Computed values

* magnesia, (Li_Mg + Na_Mg) complex, charge 0, spin 1, about C2v symmetry, nucleus: Mg with 6 O at 2.02 to 2.14 Å, 2.14 Å from the atom with the most spin, mean of 2 alike: r2SCAN on HSE06 geometries (remark: HSE06, which gave the structure, may spread the hole too far) ²⁵Mg quadrupolar coupling constant CQ 1.85 MHz, site spin magnetisation (Voronoi-cell integration) 0.002 electrons